First-principles data

single F atom adsorbed on Pd(100)
functional: PBEsol
d_min(adatom–Pd) at the saddle point of the lowest-energy hopping path: 2.13 angstrom
saddle-point height over the outermost atom of the clean surface, lowest-energy hopping path: 1.37 angstrom
Bader charge at the saddle point for the most favorable hop: -0.62 e
magnitude of the adatom's Hirshfeld spin moment at the transition state of the lowest-barrier hop: 0.00 Bohr magnetons